Simulation summary

[PBEsol] 2H-copper gallium oxide (space group P63/mmc, no. 194): energy relative to the Cmmm phase (form 1) = -249.6 meV atom⁻¹
[LDA (VWN)] ordered Mg0.5Zn0.5O (space group P3m1, no. 156) (remark: doubtful: it includes the strain energy of another functional's geometry): energy relative to the Cmmm phase (form 1) = -33.87 meV atom⁻¹